DFT-HSE06 gives a Zn atom (bonded to 4 O at 1.92 to 2.07 Å; 0.8 Å into the amorphous In3GaZn2O8 from the interface) in a stack of all-amorphous Al2O3-on-In3GaZn2O8 stack (remark: one small model of the interface) an intrinsic-atomic-orbital (IAO) charge of Zn (ground state) of 1.53 e.
DFT-HSE06 gives a Zn atom (bonded to 2 O at 1.91 to 1.98 Å and 1 In at 2.76 Å; 1.6 Å from the defect's centre; 3.3 Å into the amorphous InGa3Zn2O8 from the interface) at an O vacancy (charge 0; 2.5 Å into the amorphous InGa3Zn2O8 from the interface) in a stack of all-amorphous HfO2-on-InGa3Zn2O8 stack (remark: one small model of the interface) an intrinsic-atomic-orbital (IAO) charge of Zn (ground state) of 1.32 e.
DFT-HSE06 predicts that a Zn atom (bonded to 3 O at 1.94 to 2.08 Å and 1 N at 2.07 Å; bonded to the added N; 1.4 Å into the amorphous InGaZnO4 from the interface) at N on O's site with added H (charge +4; spin moment 2 μB; 2.6 Å into the amorphous InGaZnO4 from the interface) in a stack of amorphous InGaZnO4 capped with amorphous SiO2 (model no. 2) (remark: one small model of the interface; includes a wider rearrangement of the stack) has an intrinsic-atomic-orbital (IAO) charge of Zn (ground state) of 1.52 e.
DFT-HSE06 gives a Zn atom (bonded to 4 O at 1.97 to 2.01 Å; 0.3 Å into the amorphous HfO2 from the interface) in a stack of all-amorphous HfO2-on-InGaZn4O7 stack (remark: one small model of the interface) an intrinsic-atomic-orbital (IAO) charge of Zn (ground state) of 1.48 e.
DFT-HSE06 gives a Zn atom (bonded to 4 O at 1.88 to 2.17 Å; at the interface) in a stack of all-amorphous HfO2-on-InGaZnO4 stack (remark: one small model of the interface) an intrinsic-atomic-orbital (IAO) charge of Zn (ground state) of 1.51 e.
DFT-HSE06 gives a Zn atom (bonded to 5 O at 1.97 to 2.28 Å; 6.8 Å into the amorphous InGaZnO4 from the interface) in a stack of all-amorphous Al2O3-on-InGaZnO4 stack (remark: one small model of the interface) an intrinsic-atomic-orbital (IAO) charge of Zn (ground state) of 1.53 e.
DFT-HSE06 gives a Zn atom (bonded to 3 O at 1.86 to 1.92 Å; 1.8 Å from the defect's centre; at the interface) at an O vacancy with added 2 H (charge +4; 0.3 Å into the amorphous InGaZn4O7 from the interface) in a stack of amorphous Al2O3 on amorphous InGaZn4O7 (remark: one small model of the interface; includes a wider rearrangement of the stack; atoms move off their sites; the passivant doesn't stay bonded at the defect) an intrinsic-atomic-orbital (IAO) charge of Zn (ground state) of 1.50 e.
DFT-HSE06 gives a Zn atom (bonded to 3 O at 1.84 to 2.07 Å and 1 N at 1.92 Å; bonded to the added N; 1.9 Å into the amorphous In3GaZn2O8 from the interface) at N on O's site with added H (charge +3; spin moment 1 μB; 1.8 Å into the amorphous In3GaZn2O8 from the interface) in a stack of all-amorphous HfO2-on-In3GaZn2O8 stack (remark: one small model of the interface; includes a wider rearrangement of the stack; atoms move off their sites; a lower structure may be missing) an intrinsic-atomic-orbital (IAO) charge of Zn (ground state) of 1.51 e.